Calculated properties

Compound	Symmetry	System	Method	Result
Ca5MgS6	C2/m	neutral O interstitial, 36-atom cell, from the pure elements	SevenNet-0 (machine-learned potential)	defect formation energy -0.68 eV
gamma-copper(I) chloride	-	-	LDA	highest zone-centre vibration of the computed cell 271.8 cm⁻¹